Calculated properties

optB88-vdW//PBE0-D3(BJ) predicts that the gas-phase reaction BH2F → BHF + H (remark: not checked against measurements) has a reaction enthalpy Δ$_{r}$H at T = 298 K of 427.6 kJ/mol.
ωB97M-V//ωB97X-D3(BJ) predicts that the gas-phase silylation WO2Cl2 + SiH4 → WO2(SiH3)Cl + HCl (remark: not checked against measurements) has an enthalpy change of the reaction at 298 K of 113.1 kJ/mol, a reaction free energy ΔG at 100 °C and 1 bar of 106.5 kJ/mol, a reaction free energy ΔG at 200 °C and 1 bar of 104.7 kJ/mol, a reaction free energy ΔG at 300 °C and 1 bar of 102.8 kJ/mol and a reaction free energy ΔG at 400 °C and 1 bar of 100.9 kJ/mol.